HSE06 at r²SCAN's lattice gives Mn on the Ga site adjacent to a N interstitial in wurtzite gallium(III) nitride (charge -1, Cs symmetry) a bond length N-N (at the defect) of 1.405 Å.
r²SCAN+rVV10 gives a Si dangling bond (backed by three Si, a centre of the Pb family) near the interface of SiO2/Si0.75Ge0.25(110) strained to Si (0.7 Å into the Si0.75Ge0.25 from interface 2, total charge 0, reaction: Si• + HF → Si-F + H) (remark: one path at one site in one model; the released atom ends up bonded, not free; not checked against measurements) an energy of the initial state relative to the neutral dangling bond alone and HF in the gas of 0.10 eV, an energy of the transition state relative to the neutral dangling bond alone and HF in the gas of 1.04 eV and an energy of the final state relative to the neutral dangling bond alone and HF in the gas of -0.17 eV.
ωB97M-V//ωB97X-D3(BJ) predicts that gaseous YH(NEtMe) (name: (ethylmethylamido)hydridoyttrium) (remark: not checked against measurements) has an adiabatic ionization energy (the cation is rearranged) of 5.33 eV.
r²SCAN+rVV10 predicts that antipolar orthorhombic (Pbca) Hf0.25Zr0.75O2 with Sr on 3.12% of the cation sites and compensating vacancies on 1.56% of the O sites (stress-free, one quasi-random Zr24Hf7SrO63 cell) (remark: not checked against measurements) has a shortest edge of the pseudocubic cell of 5.028 Å, a middle edge of the pseudocubic cell of 5.102 Å and a longest edge of the pseudocubic cell of 5.264 Å.
B3LYP-D4/C-PCM gives the first transition state in the aqueous cleavage of the Ge-Ge bond of Ge(GeH3)(OH)F-GeH3 (a cluster model of germanium) by HF2⁻ (3 further explicit waters, etchant at 1 mol/L, associative path; at this point: Ge-F forms and 2 H transfers) (remark: the vibrations don't confirm a saddle) a Ge-Ge distance (bond to the leaving group) of 2.445 Å, a magnitude of the imaginary frequency of 13 cm-1, a Ge-F distance (forming bond) of 2.752 Å and an angle between the forming bond and the bond to the leaving group of 75 degrees.
transition-state theory on RPBE-D3(0) on r²SCAN+rVV10 geometries predicts that one F atom on free-standing graphene with a Stone-Wales defect (remark: not checked against measurements; bonds of the sheet break open; the atom probably desorbs more easily than it passes; rough, by a factor of ten or more; no tunnelling) has a log10 of the rate of crossing the barrier through the sheet in s⁻¹ (from where it lands, 25 °C) of -86.7 and a log10 of the rate of crossing the barrier through the sheet in s⁻¹ (from where it lands, 400 °C) of -31.5.
RPBE + harmonic transition-state theory predicts that P_i diffusion in cobalt in P6_3/mmc, No. 194 (ferromagnetic, in the fastest direction, within the (001) plane, under 1 bar each of PH3 and H2, as if the solution stayed dilute and no compound formed) (remark: not checked against measurements) has a log10 of the permeability in atoms/(m s) (100 °C) of -6.6, a log10 of the permeability in atoms/(m s) (400 °C) of 7.0 and a log10 of the permeability in atoms/(m s) (800 °C) of 13.5.
HSE gives H interstitial in amorphous Sn-Zn-O (Sn:Zn = 1:2) (154-atom sample no. 6, Fermi level at the conduction band minimum, against ½H2) (remark: a learned potential made the glass; not checked against measurements) a formation energy at the most stable site (charge +1) of -0.99 eV, a formation energy at the most stable site (charge -1, counting only the hydride at -1) of 0.50 eV and a formation energy at the most stable site (charge -1, as a hydroxyl beside two trapped electrons) of 0.05 eV.
PW6B95-D3(BJ)//ωB97X-D3(BJ) predicts that the isolated-molecule (gas-phase) reaction Ta(N(CH3)2)5 + N2H4 → Ta(N(CH3)2)4(NH2NH) + HN(CH3)2 (remark: the same calculation in ωB97M-V missed its lab check on transition metals' reaction enthalpies) has a reaction enthalpy at 298 K of -16.5 kJ/mol.
r²SCAN on HSE06 geometries predicts that N on the O site adjacent to an interstitial F atom in monoclinic zirconium oxide in P2_1/c, No. 14 (charge -1, spin 1/2, on the O site with 3 Zr at a mean 2.09 Å, about C1 symmetry, nucleus: F with 1 N at 2.16 Å, 3 Zr at 2.23 to 2.54 Å and 3 O at 2.36 to 2.47 Å, part of the defect, 2.16 Å from the atom with the most spin) (remark: this charge is never the stable one; in a test radical the isotropic part was over 25% off the all-electron value) has an isotropic ¹⁹F hyperfine coupling a of 533 MHz and an axial ¹⁹F hyperfine coupling b (A∥ = a + 2b) of 149 MHz.
PBEsol (partly with r²SCAN force constants) + T-matrix and Boltzmann transport gives Re on C's site in C in Fd-3m (charge +1, 2 unpaired electrons, no free-carrier scattering, 1e20 defects/cm³) (remark: the same calculation in r2SCAN missed its lab check on dopants that give free carriers; leaves out scattering by the defect's spin or reorientation; from a small supercell, whose images affect the defect strongly) a mean phonon-defect scattering rate from the mass change alone (4 THz) of 31 ns⁻¹, a mean phonon-defect scattering rate from the mass change alone (6 THz) of 1500 ns⁻¹, a mean phonon-defect scattering rate from the mass change alone (8 THz) of 210 ns⁻¹, a mean phonon-defect scattering rate from the mass change alone (12 THz) of 71 ns⁻¹, a mean phonon-defect scattering rate from the mass change alone (16 THz) of 54 ns⁻¹ and a mean phonon-defect scattering rate from the mass change alone (24 THz) of 80 ns⁻¹.
HSE predicts that Ca on Ga's site next to F on O's site in β-Ga2O3 in C2/m (charge +1, spin 1/2, on the O site with 3 Ga at a mean 1.91 Å and the Ga site with 6 O at a mean 2.00 Å, about C1 symmetry) has a net spin on all the Ca atoms of 0.00 electrons, a net spin on all the F atoms of 0.00 electrons, a net spin on all the Ga atoms of -0.01 electrons and a net spin on all the O atoms of 1.02 electrons.
r²SCAN gives Ga migration by the interstitial mechanism in WN in Pm-3m a Bader charge of Ga (at the transition state) of -0.18 e, a magnetic moment of Ga (at the transition state) of 0 μB, a relaxation volume (at the transition state) of 17.6 Å³, a shortest Ga-W distance (at the transition state) of 2.34 Å and a shortest Ga-N distance (at the transition state) of 2.86 Å.
HSE predicts that Cr on Ti's site in rutile TiO2 in P42/mnm (charge -1, spin 3/2, about D2h symmetry, nucleus: Cr with 6 O at 1.98 to 2.00 Å, part of the defect and with the most spin) (remark: not checked against measurements) has a quadrupole coupling eQVzz/h of ⁵³Cr of -3.05 MHz and a field-gradient asymmetry η of 0.01.
harmonic transition-state theory on optB88-vdW//rev-vdW-DF2 predicts that the reaction Ti(CH3)Cl3* → TiCl3* + CH3* on Si-terminated C54-TiSi2(111) precovered with 10.3 Cl per nm² (1.36 nm² cell) (remark: the same calculation in rev-vdW-DF2 missed its lab check on clean surfaces' barriers; the layer has a lower arrangement that the search missed; the surface itself rearranges; counts from the reactant's rearranged layer; may include a further rebuilding of the surface; may be too fast, as any rise to the separated fragments isn't counted) has a log10 of the reaction probability per collision from the gas (300 °C, if the layer doesn't block it) of -9.8.
optB88-vdW//rev-vdW-DF2 gives SiH3Cl on the Si-terminated RhSi(011) surface (MnP type, axes b < a < c) with a precoverage of 12.6 Si per nm² (1.58 nm² cell) (remark: the same calculation in rev-vdW-DF2 missed its lab check on clean surfaces; the search may have missed a lower arrangement of the layer) an adsorption energy (negative if bound) of -0.42 eV.
r²SCAN+rVV10 predicts that a freestanding (001)-oriented HfO2 thin film 6 cation layers thick, cut from the ferroelectric orthorhombic Pca2_1 phase (polar axis c, 1×2 cell, with 2 × (OH⁻ added on the positive face and H⁺ added on the negative face), doped with 2 N for O and 1 O vacancy per 52 Å² cell, dopants in the middle layers) (remark: not checked against measurements; the doped film is only metastable) has a mean number of cations bound to N of 3.5, a mean bond length of N of 2.100 Å, a mean Bader charge of N of -1.67 e, a shortest distance from N to N of 4.20 Å, a shortest distance from N to O vacancy of 3.52 Å and a mean change in the bond vectors far from the dopants of 0.06 Å.
r²SCAN+rVV10 predicts that the band of the antisymmetric deformation of CH3 bonded to Si (6 modes per cell) at the reacting site after the step O-H* + SiMe3(NMe2) → O-SiMe3* + HNMe2 on α-cristobalite SiO2(101) with 4.9 single silanols per nm² (1.6 nm² cell) (remark: such values missed their lab check in r2SCAN+rVV10; the product may have lower forms) has a harmonic wavenumber of the band's lowest mode of 1431 cm-1, a harmonic wavenumber of the band's highest mode of 1469 cm-1, a harmonic wavenumber (as seen by a field normal to the surface) of 1460 cm-1 and a harmonic wavenumber (as seen by a field parallel to the surface) of 1449 cm-1.
ωB97X-D3(BJ) gives gaseous AlCl2(hmds)⁻ (doublet, anion of: (bis(trimethylsilyl)amido)dichloroaluminium) a Al-Cl distance (center to ligand) of 2.213 Å, a Al-N distance of 1.859 Å, a Cl-Al-Cl angle of 107 degrees, a smallest Cl-Al-N angle of 108 degrees and a largest Cl-Al-N angle of 109 degrees.
r²SCAN predicts that Cu on the La site in A-lanthanum(III) oxide (net spin 1 μB at charge -1 and 0 μB at charge -2) (remark: it has rearranged away from the named sites; one vibration describes it poorly; such values missed their lab check) has a Huang Rhys factor (charge -1, from the geometry of charge -2) of 50, an effective phonon energy (charge -1, along the -1/-2 configuration coordinate) of 25 meV, a Huang Rhys factor (charge -2, from the geometry of charge -1) of 74, an effective phonon energy (charge -2, along the -1/-2 configuration coordinate) of 22 meV and an emission width at 0 K (electron capture at charge -1) of 0.44 eV.
HSE predicts that a vacant O site near the interface of SiO2 on both polar faces of Al0.25Ga0.75N (2.7 Å into the amorphous SiO2 from interface 2, the N face, (000-1), of Al0.25Ga0.75N against SiO2, at a site bonded to 2 Si) (remark: one site in one model) has a net spin moment (charge state 0) of 0.00 μB and a shortest distance across the vacancy, Si-Si (charge state 0) of 2.39 Å.
r²SCAN+rVV10 gives an adsorbed W monomer on a pseudomorphic Nb double layer on Ta(110) (remark: this method missed its lab check on metal adatoms; the added element's arrangement is assumed) an adsorption energy from the free atom (negative if bound) of -5.865 eV.
ωB97X-D3(BJ) predicts that the first-order saddle point on the gas-phase protolysis pathway from Ti(OH)2Cl2 + H2O to Ti(OH)3Cl + HCl (singlet path) has a Ti-Cl distance (breaking bond) of 2.98 Å, a Ti-Cl Mayer bond order (breaking bond) of 0.32, a H-O distance (breaking bond) of 1.24 Å, a H-O Mayer bond order (breaking bond) of 0.38, a Ti-O distance (forming bond) of 1.93 Å and a Ti-O Mayer bond order (forming bond) of 0.70.
r²SCAN gives Cu substituting for Al at the coincidence interface of NiAl(110) with Ru(0001) (one solute atom per 0.93 nm², matched at 8:15 surface cells, rotated by 30°, Ru strained by -0.2% and -2.2%) (remark: not checked against measurements; an idealized interface, with no sites tried inside the Ru) a segregation energy from a substitutional site in bulk NiAl (negative if bound) (most stable site) of -0.11 eV.
LAK on r²SCAN geometries predicts that an O atom (bonded to 2 In and 2 Zn; 3.00 Å from the defect) at interstitial H (charge -1; as H on metal; nearest metals Zn at 1.6 Å, Zn at 1.6 Å, In at 2.9 Å, In at 2.9 Å and In at 3.2 Å) in amorphous ternary oxide containing indium and zinc in a mole ratio of 1 to 1 (remark: such values missed their lab check; a learned potential made the glass; usually not the lowest form at this charge; includes a lasting rearrangement of the glass) has a quadrupole coupling C_Q of ¹⁷O of 2.51 MHz.
rev-vdW-DF2 gives the reaction 7 Al(C2H5)3(g) + [NiCl2]2(g) → Ni2Al3(s) + 4 Al(C2H5)2Cl(g) + 13 C2H4(g) + 13/2 H2(g) (remark: this method missed its lab check, putting depositions too far uphill) an electronic reaction energy of 1.78 eV, a reaction free energy with each gas at 1 bar (200 °C) of -9.09 eV, a reaction free energy with each gas at 1 bar (300 °C) of -10.98 eV and a reaction free energy with each gas at 1 bar (400 °C) of -12.86 eV.
DD-PBE0 predicts that H interstitial in amorphous In-Ga-Mg-O (In:Ga:Mg = 1:1:1) (remark: a learned potential made the glass; leaves out levels buried in the valence band) has a standard deviation over sites of the filled Kohn-Sham level of H (charge -1) of 0.25 eV.
B2GP-PLYP-D3(BJ)//ωB97X-D3(BJ) gives the gas-phase dissociative ionization e⁻ + Hf(NMe2)(OH)3 → Hf(OH)3 + NMe2⁺ (rearranged) + 2 e⁻ (remark: not checked against measurements) a thermochemical threshold energy at 0 K of 9.76 eV.
rev-vdW-DF2 predicts that adsorbed CH3CH2CHCH2 on Ir(100) (remark: this method missed its lab check) has an adsorption energy (negative if bound) of -1.78 eV and a formation energy (against CH4(g) and H2(g)) of 1.69 eV.
r²SCAN gives P on Si's site near the interface of SiO2 on Si(001) (model 3) (1.5 Å into the amorphous SiO2 from interface 2, at a site bonded to 4 O) (remark: one site in one model; one charge is only metastable; includes a wider rearrangement of the stack; the same calculation in HSE06 missed its lab check) a transition level above valence band of Si (+1/0) of 1.12 eV.
RPBE//rev-vdW-DF2 predicts that CH3 adsorbed on Ru(0001) with a precoverage of 5.9 C2H5 nm⁻² (1.02 nm² cell) (remark: the same calculation in rev-vdW-DF2 missed its lab check on clean surfaces) has an adsorption energy (negative if bound) of -0.99 eV and a change in adsorption energy from the clean surface (positive if weaker) of 0.79 eV.
r²SCAN+rVV10 predicts that a shorted FeCAP made of (001)-oriented Pca21 Hf0.5Zr0.5O2 and (111)-oriented, tantalum-terminated TaN electrodes (8 cation planes thick, ordered alloy, rock-salt TaN strained to fit the film, abrupt single-domain model, polarization counted from cubic fluorite, with 1/2 O removed and 1/2 N added for each outermost cation at its top interface, polarized away from the top interface) (remark: not checked against measurements; an electrode reconstructed) has an out-of-plane polarization in the film's middle as a share of the bulk's of 108 %.